Computed values

aqueous cleavage of the Si-O bond of SiF2-O in the ring SiF2O(SiH2O)3 (a cluster model of SiO2) by HF2⁻, with 3 extra explicit water molecules and 1 M etchant, via an associative route by LC-ωPBE-D3(BJ)/SMD//B3LYP-D4 (remark: this method missed its lab check) → G_rel of the reactant complex (RC) at 25 °C, with the infinitely separated reactants set to zero 23.8 kJ mol⁻¹, relative Gibbs energy of TS1 (Si-F formation, 25 °C, separated reactants taken as zero) 31.5 kJ mol⁻¹, relative Gibbs energy of intermediate 1 (adduct, 25 °C, separated reactants = 0) -1.9 kJ mol⁻¹, ΔG‡ of TS2 measured from the separated reactants at 25 °C (Si–F formation with 2 H transfers) 25.6 kJ mol⁻¹, ΔG of the second intermediate vs. separated reactants (adduct, 25 °C) 3.1 kJ mol⁻¹, ΔG(separated reactants → adduct IM3) at 25 °C -3.4 kJ mol⁻¹
Ru(0001) whose terrace holds 4.0 Cl atoms per nm², etch step *RuO2 + *Cl → RuO2Cl(g) (the Ru is an adatom, and takes Cl from the terrace), 1.01 nm^2 surface supercell by transition-state theory on r²SCAN+rVV10 (remark: not checked against measurements; a higher saddle may lie on the way; the products lie above the transition state) → log10 k for crossing the barrier at 25 °C (k in s⁻¹) 1.9, log10 k for crossing the barrier at 250 °C (k in s⁻¹) 6.7, log10 k for crossing the barrier at 600 °C (k in s⁻¹) 9.2
otherwise hydrogen-saturated 2×1 silicon (001) surface, band of the rock of SiH3 bonded to Ge (2 modes per cell) at the reacting site after the step SiH3Cl(g) → SiH3* + Cl* (at the two atoms of one dimer (bare Ge and bare Ge)), supercell cross-section 2.4 nm² by rev-vdW-DF2 (remark: the product may have lower forms) → intensity-weighted average harmonic wavenumber 491 cm-1
amorphous In-Ga-Zn-O (In:Ga:Zn = 1:2:1), O atom (bonded to 2 Ga and 1 Zn at 1.84 to 1.98 Å), pristine, quenched model 4 by LAK on r²SCAN geometries (remark: such values missed their lab check; a learned potential made the glass) → ¹⁷O quadrupolar coupling constant C_Q 5.00 MHz
non-crystalline Al2O3 with 7.2 surface OH groups per square nanometer, bis(tert-butylimido)bis(dimethylamido)molybdenum adsorbed on a full inhibitor layer of (dimethylamino)trimethylsilane (bound by SiMe3(NMe2) + H* → SiC3H9* + C2H7N; 2.7 per nm²), simulation cell cross-section 1.11 nm² by transition-state theory on r²SCAN+rVV10 (remark: not checked against measurements; crowded by its periodic images; one patch of a glass that a learned potential made; the slab has a lower form; with estimated vibrations) → Arrhenius activation energy of molecular desorption at 250 °C 0.77 eV, log10 of the prefactor of molecular desorption in s⁻¹ at 250 °C 19.7, lg(k_des/s⁻¹), molecular desorption, T = 150 °C 10.5, lg(k_des/s⁻¹), molecular desorption, T = 250 °C 12.3
polar orthorhombic Pca2₁ HfO2 with an O vacancy at the 180° domain wall on (100), with the tetragonal pattern reversed and the polar layers in register, charge +2, defect at (0.25, 0.25, 0.25) of the non-polar parent's cell, 4-fold O site, one defect per 51 Å² of wall by r²SCAN+rVV10 (remark: not checked against measurements; uncorrected for its images' field, which can attract the wall) → absolute difference in defect energy between the two domains 0.003 eV
initially bare TiN(100) with 8.4 N per nm² removed and 3 F put in place of each, removal of one surface atom as TiF4(g), 0.71 nm^2 surface supercell by rev-vdW-DF2//r²SCAN+rVV10 (remark: not checked against measurements; a rebuilt layer, which a real surface needn't reach; an upper bound) → E_removal (easiest site found, any ligands from the surface) 1.43 eV
bare Pd(111), etch step NF3(g) → F (on 3 Pd) + NF2 (on 1 Pd) (NF3 breaking its N-F bond), 1.05 nm² cell by r²SCAN+rVV10 (remark: r2SCAN+rVV10's magnetism here may be an artefact) → F-N separation at the saddle point (bond broken in the reaction) 1.62 Å, lower bound for the TS imaginary mode (magnitude) 293 cm-1
AsGaIn≡As• centre near the interface of Al2O3 on As-terminated In0.5Ga0.5As(001), 1.4 Å into the In0.5Ga0.5As from interface 2, the lower As-terminated (001) face of In0.5Ga0.5As against Al2O3, total charge +1, reaction: As-H + H on an anion → bare As + H2 by HISS + transition-state theory with a kT/h prefactor (remark: one path at one site in one model; the bonds that change differ from those named; more than one step, with one saddle converged; not checked against measurements) → log10(kf/s⁻¹) with zero-point energy correction at 125 °C -0.6, log10(kf/s⁻¹) with zero-point energy correction at 400 °C 5.1
single Ir adatom at a B-type step on Ir(111) with Cu in every other edge site by r²SCAN+rVV10 (remark: the adatom is metastable, as it's lower once it enters or rearranges the surface; the added element's arrangement is assumed) → step-foot site energy referenced to the terrace -0.941 eV
gas-phase reaction AlH(CH3)Br → AlHBr + CH3 by PBE0-D3(BJ) (remark: not checked against measurements) → ΔrH(298 K) 330.4 kJ mol⁻¹, reaction entropy change, ΔSr, at 298 K and 1 bar 143 J/(mol K)
gas-phase reaction MoO2Br2 + Si(OH)2(OSiH3)2 → MoO2(OSi(OH)(OSiH3)2)Br + HBr, second reactant: a molecular model of a geminal silanol; surface modeled: silica by ωB97M-V//ωB97X-D3(BJ) (remark: not checked against measurements; another of the model's groups binds in the highest saddle, which may lie too low) → enthalpy barrier at 298 K with respect to the free reactants on the singlet potential energy surface 30.3 kJ mol⁻¹